Computed values

Formula	System	Theory	Remark	Result
a parallel bilayer of CdI2-type ZnBr2 on ZrSe2 in AbC AbC stacking	sites lettered from the bottom, anions in capitals, strained to a common lattice	rev-vdW-DF2	not checked against measurements	electrostatic potential jump from the vacuum below to the vacuum above 113.5 mV; rigid-layer shear mode frequency 15.8 cm^-1; rigid-layer LBM frequency 30.4 cm^-1
parallel bilayer GaSe with AbbA BccB stacking	out-of-plane pressure of 4 GPa, stacking labeled bottom to top, anions in uppercase	rev-vdW-DF2	not checked against measurements	electrostatic potential jump from the vacuum below to the vacuum above -50.8 mV; rigid-layer shear mode frequency 24.4 cm^-1; rigid-layer LBM frequency 44.6 cm^-1; average electrostatic potential at the top-layer atoms relative to the bottom-layer atoms -53.0 mV
bilayer of GaSe-type GaInTe2 (Te-Ga-In-Te from the bottom) in AbbA BccB stacking	stacking sequence read from the bottom up, capital letters denote anions	rev-vdW-DF2	not checked against measurements	electrostatic potential jump from the vacuum below to the vacuum above -225.2 mV; rigid-layer shear mode frequency 12.8 cm^-1; rigid-layer LBM frequency 20.6 cm^-1
a bilayer of GaSe-type Ga2SSe (Se-Ga-Ga-S from the bottom) on PtSe2 midway between AbC AbbA and AbC BccB stacking	sites lettered from the bottom, anions in capitals, strained to a common lattice	HSE06-D3(BJ) on r2SCAN+rVV10 geometries	not checked against measurements	electrostatic potential jump from the vacuum below to the vacuum above -110.8 mV
bilayer of GaSe-type Ga2SSe (S-Ga-Ga-Se from the bottom) on SnS2 midway between AbC AbbA and AbC BccB stacking	site letters run upward, cations lowercase and anions uppercase, layers constrained to equal in-plane lattice constants	optB86b-vdW	not checked against measurements	electrostatic potential jump from the vacuum below to the vacuum above 310.5 mV
a parallel bilayer of CdI2-type ZnBr2 on PtSe2 in AbC AbC stacking	sites lettered from the bottom, anions in capitals, strained to a common lattice	rev-vdW-DF2	not checked against measurements	electrostatic potential jump from the vacuum below to the vacuum above 231.8 mV; rigid-layer shear mode frequency 14.5 cm^-1; rigid-layer LBM frequency 25.3 cm^-1
bilayer of HfSSe (Se-Hf-S from the bottom) on ZrS2 in AbC BaC stacking	site letters run upward, cations lowercase and anions uppercase, layers constrained to equal in-plane lattice constants	rev-vdW-DF2	not checked against measurements	electrostatic potential jump from the vacuum below to the vacuum above -28.6 mV; rigid-layer shear mode frequency 14.1 cm^-1; rigid-layer LBM frequency 34.1 cm^-1